trigonal WMoS₂Se₂ (P3m1), (0001) in-plane biaxial strain of -3.6% | optB88-vdW (remark: doubtful: the gap is so narrow that the bands may be inverted) | hole mass (harmonic mean over directions) 0.863 m_e
monoclinic InSc₃O₆ (Cm) | GGA-PBE | hole mass (harmonic mean over directions) 2.801 m_e
tetragonal Pb₂SnTiO₆ (P4/mmm) | GGA-PBE (remark: doubtful) | hole mass (harmonic mean over directions) 1.566 m_e
Na2LaYO4 (C2/m), -3% uniaxial strain along [100], other dimensions held | GGA-PBE | hole mass (harmonic mean over directions) 1.496 m_e | energy relative to the unstrained cell 4.516 meV/atom | uniaxial stress, positive in tension -3.069 GPa
orthorhombic BaSrZr₂O₆ (Imm2), (010) in-plane biaxial strain of -3% | GGA-PBEsol (remark: doubtful) | hole mass (harmonic mean over directions) 2.243 m_e | energy relative to the unstrained cell 30.71 meV/atom
monoclinic Al₄PAs₂Sb (Cm) | GGA-PBE | hole mass (harmonic mean over directions) 0.237 m_e
InAlSb2 (P-4m2) | SCAN | hole mass (harmonic mean over directions) 0.097 m_e
Ga4Se3S, sheet, +0.5% biaxial strain in its plane | GGA-PBEsol (remark: doubtful) | hole mass (harmonic mean over directions) 2.818 m_e